Computed values

| formula | method | remark | log10 of an upper bound on the rate constant in cm³ molecule⁻¹ s⁻¹ (100 °C, high-pressure limit) | log10 of an upper bound on the rate constant in cm³ molecule⁻¹ s⁻¹ (200 °C, high-pressure limit) | log10 of an upper bound on the rate constant in cm³ molecule⁻¹ s⁻¹ (300 °C, high-pressure limit) | log10 of an upper bound on the rate constant in cm³ molecule⁻¹ s⁻¹ (400 °C, high-pressure limit) |
|---|---|---|---|---|---|---|
| reaction of TaH(CH$_{3}$)$_{3}$Cl with H$_{2}$ to form TaH$_{2}$(CH$_{3}$)$_{3}$ and HCl in the gas phase | collision-limit rate theory on CCSD(T)//ωB97X-D3(BJ) | the same calculation in ωB97M-V missed its lab check on rates; no saddle was found, and the real rate may be far lower | -31.3 | -26.2 | -22.9 | -20.6 |
| reaction of Sn(OH)Cl with H$_{2}$O to form Sn(OH)$_{2}$ and HCl in the gas phase | collision-limit rate theory on PW6B95-D3(BJ)//ωB97X-D3(BJ) | the same calculation in ωB97M-V missed its lab check on rates; no saddle was found, and the real rate may be far lower | -19.4 | -17.3 | -15.9 | -14.9 |
| gas-phase abstraction reaction of Br atoms with Si(OCH$_{3}$)$_{4}$ to give Si(OCH$_{2}$)(OCH$_{3}$)$_{3}$ and HBr | collision-limit rate theory on PW6B95-D3(BJ)//ωB97X-D3(BJ) | no saddle was found, and the real rate may be far lower | -12.8 | -11.6 | -10.8 | -10.2 |